Calculations on W2Au (I4/mmm, No. 139) with PBEsol yield a mean atomic volume of 16 Å^3/atom.

With SevenNet-l3i5 (machine-learned potential), we obtain for Ag2PdF3Br (Amm2, No. 38) a formation energy from the elements of -0.9 eV per atom.

Calculations on B7N3P3As (Imm2) with r2SCAN yield a harmonic average of the effective mass of holes over crystal directions of 0.321 m_0.

With WC, we obtain for Ti3Cu (Pm-3m, No. 221) an electronic DOS in a window of about ±0.2 eV centered on the Fermi energy of 1.670 states/eV per atom and a mean Fermi velocity ⟨v_F⟩ of 1.658 10⁵ m/s.

Calculations on InAlAsSb (P2_1/m, No. 11) with r2SCAN yield an electronic DOS in a window of about ±0.2 eV centered on the Fermi energy of 0.349 states/eV per atom.

Calculations on PbMgZn2Te4 (P3m1, No. 156) with LDA yield a formation energy from the elements of -0.4 eV per atom.

Calculations on Ne (Im-3m, No. 229) with rVV10 yield an effective mass of electrons of 0.77 m_0. Experimentally, Ne (solid, Fm-3m) has an electron mass of 0.5 m_e (from Wannier series of Xe impurity, impurity exciton spectra).

Calculations on HfZr2N (Immm) (+1.5% biaxial strain in the (001) plane) with TM yield an electronic DOS in a window of about ±0.2 eV centered on the Fermi energy of 0.527 states/eV per atom and a mean Fermi velocity ⟨v_F⟩ of 3.751 10⁵ m/s.

Calculations on TiNbRu3Al3 (Pmm2, No. 25) with PET-MAD-S 1.6 (machine-learned potential) yield a lowest Γ-point phonon frequency excluding acoustic modes (imaginary reported as negative) of -35.03 1/cm.

With r²SCAN+rVV10, we obtain for ZrMo2O8 (P-3m1, No. 164) (at 1.5 GPa) an effective mass of electrons of 0.86 m_0.

Calculations on θ-Al2O3 (C2/m, No. 12) (+1.2% uniaxial strain along [100]) with HSE06 yield a maximum first-shell bond length around oxygen of 1.997 Å and a mean lateral strain ε_lat of -0.329 %.

Calculations on L10 CoNi (started as Cmmm) with WC yield an electronic DOS in a window of about ±0.2 eV centered on the Fermi energy of 1.087 states/eV per atom, a mean Fermi velocity ⟨v_F⟩ of 3.392 10⁵ m/s, a spin polarization ratio near the Fermi energy of -71.88 % and a highest spin moment of any atom of 1.708 μB. As measured, CoNi (Fm-3m) has an ordered moment of 1.8 μB (for Co, neutron diffraction).

With PET-MAD-S 1.6 (machine-learned potential), we obtain for KBrF6 (R-3m, No. 166) a C44 of 7.24 GPa, a Voigt-Reuss-Hill Poisson ratio ν_VRH of 0.287, a polycrystalline longitudinal sound velocity of 3.289 km/s, a transverse sound velocity v_t of the polycrystalline aggregate of 1.796 km/s and a θ_D^el of 242.2 K.

Calculations on Ba3SnO5 (P-43m, No. 215) with OFR2 yield a computed E_g (direct) of 1.345 eV.

Calculations on Mg2Cd3SSe4 (Imm2, No. 44) with PBEsol yield a lowest Γ-point phonon frequency excluding acoustic modes (imaginary reported as negative) of 38.31 1/cm.

With PET-OMat-S+D3(BJ) (machine-learned potential), we obtain for CdN3 (P2_1/c, No. 14) a formation energy from the elements of 0.3 eV per atom.